Simulation summary

We ran r2SCAN on substitutional Bi (Bi_{Ge}) in Ge and found that its Bader charge on Bi for defect charge state q = +1 is 0.06 e.
When the reaction TaCl5(C2H4)(g) → TaCl4(C2H4)(g) + Cl(g) is calculated with B2GP-PLYP-D3(BJ)//ωB97X-D3(BJ) (remark: not checked against measurements), the ΔE_diss(0 K) is 3.56 eV.
We ran r2SCAN on a Ga atom (bonded to 4 O; 3.61 Å from the defect) at an O vacancy holding one H (charge +1; as H on metal; the missing O was bonded to 3 Ga; nearest metals Ga at 1.8 Å, Ga at 1.9 Å, Ga at 2.4 Å, Ga at 3.3 Å and Ga at 3.6 Å) in amorphous Ga2O3 (a-Ga2O3) (remark: such values missed their lab check; a learned potential made the glass) and found that its ⁷¹Ga quadrupole coupling constant (C_Q) is -21.7 MHz and its η_Q is 0.86.
We ran ωB97M-V//ωB97X-D3(BJ) on gaseous Mo(MeCp)(CO)2⁻ (anion of: dicarbonyl(methylcyclopentadienyl)molybdenum) and found that its spin multiplicity of the ground state is 1.
When one N-for-Si substitution 4.4 Å deep in tetragonal MoSi2(112) with Si termination (N relaxes off the site) is calculated with BEEF-vdW on rescaled rev-vdW-DF2 geometries (remark: the same calculation in rev-vdW-DF2 missed its lab check on pure metals), the substitutional incorporation energy (N source: gaseous NH3 minus 3/2 H2, Si sink: crystalline Si) is 4.11 eV.
We ran r2SCAN on polar orthorhombic (space group No. 29) HfO2 with Ce on 6.25% of cation sites, the dopants arranged to fill adjacent cation planes normal to c in turn (stress-free, Hf30Ce2O64 cell) (remark: not checked against measurements) and found that its mean optical dielectric constant is 4.85.
When the band of the bend of CH bonded to two C and Hf (the 2nd highest in wavenumber of 6 such; one mode per cell) at the reacting site after the step O-H* + O-Hf(C5H5)(NMe2)2* → (O)2Hf(C5H5)(NMe2)* + HNMe2 (earlier: HfCp(NMe2)3 binds at O-H and loses NMe2 as HNMe2) on amorphous SiO2 with 4.1 OH per nm² (1.5 nm² cell) is calculated with rev-vdW-DF2 (remark: not checked against measurements; one small patch, and a learned potential made the glass; the product may have lower forms), the out-of-plane IR intensity per cell is 0.2 km/mol.
When Co_Ni at the Σ5(310)[001] STGB in NiAl (CsCl structure) (3.86 solute atoms per nm²) is calculated with PBEsol + Landauer transport (remark: the same calculation in r2SCAN missed its lab check on pure metals' clean boundaries; the solute hardly binds there; the solute's site lies off the boundary plane; what a magnetic solute adds depends strongly on the functional; the functionals differ on the solute's moment; may not be converged; its magnetic state is unsure), the spin-up RA product is 1.28 fΩ m² and the specific resistance of the spin-down channel is 1.45 fΩ m².